compound, space group, case, theory, remark, result
tantalum diboride (TaB2), P6/mmm, "La diffusing by the vacancy mechanism, Ta-site substitutional–vacancy pair, vacancy also on the Ta site", optB86b-vdW on r2SCAN geometries, not checked against measurements; activation energies built on it missed their lab check, migration barrier (within the (001) plane) 5.81 eV; upper bound on the migration barrier (in all three dimensions) 9.01 eV; top of the highest hop in which the guest moves (above the lowest guest-vacancy pair) 3.97 eV
transport of a substitutional W atom with an accompanying vacancy on the Rh sublattice along the Σ3 (112)[1-10] symmetric tilt grain boundary of CsCl-prototype RhAl, -, -, PBEsol, not checked against measurements, migration barrier (along [1-10]) 3.66 eV